Computed values

* Ruddlesden-Popper Fe2Sr3O6 (I4/mmm, No. 139): r2SCAN+U volume 13.8 Å³ per atom
* potassium aluminum telluride (KAlTe2) (R3, No. 146): r2SCAN+rVV10 volume 40.8 Å³ per atom
* scandium aluminum zirconium nitride (Sc4AlZrN4) (P6_3/mmc, No. 194): r2SCAN+rVV10 volume 13.3 Å³ per atom
* Hf16Ni31Al16Pb (I-4m2): r²SCAN volume 14.0 Å³ per atom
* Ru4W2Ta3KAs2 (P4/mmm, No. 123): r2SCAN+rVV10 volume 16.7 Å³ per atom
* mercury cadmium titanium oxide (HgCdTi2O6) (R3, No. 146): HSE06 volume 12.0 Å³ per atom
* Mg12TeS11 (P2/m): r²SCAN volume 18.3 Å³ per atom
* CsCu6O8 (Pmmm): r²SCAN volume 14.7 Å³ per atom